First-principles data

CaCu3AuAl8 (space group C2/m)
functional: MACE-MPA-0 (machine-learned potential)
Debye temperature from elastic constants: 407.0 K

GaCoY (space group P-62m)
functional: r²SCAN
N(E) within ~0.2 eV of E_F: 0.806 states/eV per atom